DFT results

With AM05, we obtain for Si4 Ti1 V1 Zr2 (space group Pmm2, #25) (at 9 GPa) an average volume per atom of 14.9 Å^3/atom.
Calculations on WSTe (space group P-6m2) with DFT-LDA yield an average volume per atom of 20.4 Å^3/atom.